Computed values

With r2SCAN (on a learned potential's structures, which DFT didn't relax again where its forces were small, with any size correction from that potential's own relaxations), we obtain for Ba3Ir2O9 (space group R-3c) (remark: here with no correction for the supercell's size) a migration barrier for interstitial Cu along the easiest path of 1.07 eV.
With hybrid DFT (HSE06), we obtain for trigonal Be2SeS (space group P3m1) a formation energy of -1.0 eV/atom.
With HSE06+D3, we obtain for Tb2Te2S (space group R-3m) a formation energy of -1.8 eV/atom.
With DFT (r2SCAN), we obtain for triclinic Hf2GeSiO8 (space group P-1) a bulk modulus of 247 GPa.
With r2SCAN+rVV10, we obtain for trirutile FeTa2O6 a net magnetic moment of 0.0 μB/atom.
With r2SCAN+rVV10, we obtain for orthorhombic AgGaTeSe (space group I2_12_12_1) a density of 5.85 g/cm³, an energy above competing phases of 14 meV/atom and a cohesive energy of 3.23 eV/atom.
With r2SCAN+rVV10, we obtain for monoclinic NaBiS2 (space group C2/c) a density of 5.29 g/cm³, an energy above competing phases of 7 meV/atom and a cohesive energy of 3.34 eV/atom.
Calculations on orthorhombic CaNiGa2 (space group Cmcm) with DFT (r2SCAN) yield a formation energy of -0.5 eV/atom.